SevenNet-0+D3(BJ) (machine-learned potential) predicts that Pb₂HfTiO₆ (space group #14) has a formation energy of -2.53 eV per atom.
PET-MAD-S 1.6 (machine-learned potential) predicts that SrMgBr₄ (space group #123) has a formation energy of -1.96 eV per atom.